Computed values

We ran PET-MAD-S 1.6+D3(BJ) (machine-learned potential) on tin disulfide (SnS2) (#166) (biaxial ε∥ = -0.8%, (0001) plane) and found that its lowest optical phonon at the zone centre (negative if imaginary) is 23.38 cm⁻¹.

When CsKLiBi (R3m) is calculated with PET-OMat-S (machine-learned potential) (remark: without LO-TO splitting), the top optical phonon is 222 cm⁻¹.